{"compound": "bare wurtzite ZnO(10-10)", "system": "ordered monolayer of the thiol C12H26S (R-SH → RS* + H*, R = dodecyl, H* on a surface anion), areal density 4.47 nm⁻², 3-molecule supercell", "method": "optB88-vdW on rev-vdW-DF2 geometries", "remark": "not checked against measurements", "reaction energy per molecule relative to the uncoated surface and gas-phase molecules (negative = favorable) [eV]": -3.16}
{"compound": "BuPO3H2 adsorbed on bare monoclinic WO3(001)", "system": "coverage 0.92 × 10¹⁴ cm⁻², molecular state", "method": "r²SCAN+rVV10", "Bader net charge on the adsorbed molecule or its fragments [e]": 0.11, "shift in the local vacuum level above the surface upon adsorption [eV]": -0.80}
{"compound": "methylated a-SiO₂ slab modeling SiOCH, bearing 2.8 Si-CH₃ groups and 1.4 OH groups per nm²", "system": "reaction O-H* + Ru(chd)(CO)3 → O-Ru(CO)3(chd·H)* (Ru(chd)(CO)3 = tricarbonyl(1,3-cyclohexadiene)ruthenium), 1.45 nm² supercell", "method": "r²SCAN+rVV10", "remark": "not checked against measurements; one patch of a glass that a learned potential made; the slab may have a lower form", "ΔEr for forming the adsorbed products from the non-interacting reactants [eV]": -0.48}
{"compound": "pristine TiN(100)", "system": "ordered monolayer of the phosphonic acid C12H11O3P (R-PO(OH)2 → RPO3H* + ½ H2, R = biphenyl-4-yl), areal density 3.74 nm⁻², 1-molecule supercell", "method": "BEEF-vdW on rev-vdW-DF2 geometries", "remark": "this kind of calculation missed its lab check; such changes were mostly too negative", "work function shift relative to the uncoated surface [eV]": 0.28}
{"compound": "inward diffusion of O at the Si-terminated MnP-type RhSi(011) surface", "system": "axes b < a < c, 1.3 O atoms/nm², from its most stable site on the surface to that up to 2.15 Å deep", "method": "rev-vdW-DF2", "remark": "not checked against measurements", "overall ΔE‡ (no ZPE correction) [eV]": 2.52, "change in the energy barrier on including zero-point energy [eV]": -0.01, "prefactor of the rate constant at 300 °C [s⁻¹]": 3.4e+12}
{"compound": "amorphous 5:1:6 indium-gallium-zinc oxide", "system": "O atom (neighbours Ga at 1.86 Å (which has 4 O), Zn at 1.99 Å (4 O), Zn at 2.05 Å (4 O), Zn at 2.14 Å (4 O)), non-defective cell, melt-quench realization 3, spectrum broadened by 1 eV, photon energies calibrated using the experimental ZnO peak", "method": "LAK with a full core hole on r²SCAN geometries", "remark": "such values missed their lab check; a learned potential made the glass", "photon energy at which the O K-edge absorption cross section first reaches 0.25 Mb [eV]": 532.51, "center of mass of the O K-edge XAS spectrum between 528 and 548 eV [eV]": 538.28, "E_peak of the O K-edge absorption (single peak) [eV]": 535.1}
{"compound": "a free-standing (110) film of 8 cation layers cut from polar orthorhombic (Pca21) HfO2", "system": "polar axis c, with 4 H2O taken up on each face per 36 Å² cell", "method": "LDA on r²SCAN+rVV10 geometries", "remark": "the same calculation in r2SCAN+rVV10 missed its lab check", "surface energy per unit area (mean of both faces, relative to the crystal and free H2O at 0 K) [J/m²]": -1.20, "ΔE per adsorbed H₂O with respect to the clean film (negative when adsorption is favored) [eV]": -1.747}
{"compound": "gas-phase dissociative electron attachment e⁻ + SeH(NMe2) → SeH + NMe2⁻", "method": "ωB97M-V//ωB97X-D3(BJ)", "remark": "not checked against measurements", "reaction threshold energy from thermochemistry at 0 K [eV]": 1.51}